Simulation summary

Formula	Symmetry	Theory	Conduction-band effective mass [m0]
LiAgI2	P3m1	r2SCAN+rVV10	0.27
LaNa₃Se₆Sm₂	C2/m, monoclinic	r2SCAN+rVV10	0.53
MoRb₂SSe₂	C2/m, monoclinic	r2SCAN+rVV10	4.80
GaO₃Sb	Cc, monoclinic	DFT (r2SCAN)	0.61
CuNaSe₃Ti	P2₁/m, monoclinic	DFT (r2SCAN)	0.92
Na2Ag2ThS4	C2/m	DFT (r2SCAN)	0.39
Li2LaTbO2Se2	P4mm	DFT (r2SCAN)	1.20
Br₈CaK₃Rb₃	R-3m, rhombohedral	r2SCAN+rVV10	0.41
CsF₁₂Ga₃Rb₂	R-3m, rhombohedral	DFT (r2SCAN)	0.55
DyHo₃Li₄S₈	R-3m, rhombohedral	DFT (r2SCAN)	0.49
C₇H₉Cl₃GaN	P-1, triclinic	r2SCAN+rVV10	11.00
LiMnPO4	Pnma	r2SCAN+U	0.55
As₆Ba₅In₂	Pbam, orthorhombic	r2SCAN+rVV10	0.36
NaRaRhF6	P312	DFT (r2SCAN)	9.70
hexagonal O₃TiZn	-	DFT (r2SCAN)	3.70
CaBi2RuO6	C2	DFT (r2SCAN)	1.30